r2SCAN predicts that a Ga atom (bonded to 4 O; 3.91 Å from the defect) at interstitial H (charge -1; as a hydroxyl; nearest metals Ga at 2.4 Å, Ga at 2.4 Å, Zn at 2.6 Å, Zn at 3.1 Å and Zn at 3.1 Å) in amorphous form of InGaZnO4 (remark: not checked against measurements; a learned potential made the glass; metals trap two of the electrons, and in HSE06 such forms are almost never as stable as charge +1; includes a lasting rearrangement of the glass; without the cell's charged background, about 0.2 eV higher per unit of positive charge; with the core hole its sign may differ) has an initial-state Ga 1s binding-energy shift (relative to its element's mean in the defect-free film) of 0.39 eV and an initial-state Ga 1s binding-energy shift (relative to the same atom without the defect) of 0.01 eV.